First-principles data

amorphous HfO₂ with a surface OH concentration of 6.7 per nm², reaction O-H* + HfCl4 → O-HfCl3* + HCl (first ligand exchange), surface cell area 1.19 nm² | r2SCAN+rVV10 (remark: one patch of a glass that a learned potential made) | Bader charge on the reacting Hf atom in the transition state 2.56 e | Bader charge on the reacting Cl atom in the transition state -0.69 e